Computed values

Crystal  Case  Method  Remark  Distance from the Pb atom to its nearest neighbour, N (charge +1) [Å]  Displacement of the Pb atom from the lattice site (charge +1) [Å]  Distance from the Pb atom to its nearest neighbour, N (charge -1) [Å]  Displacement of the Pb atom from the lattice site (charge -1) [Å]
GaN  Pb_Ga center  HSE06  this charge state isn't settled  2.10  0.01  2.25  0.18